Computed values

According to r2SCAN+rVV10, tetragonal BaZnAs2 [I4/mmm, No. 139] has an average QTAIM charge of Ba of 1.30 e, an average QTAIM charge of Zn of 0.51 e and an average QTAIM charge of As of -0.90 e.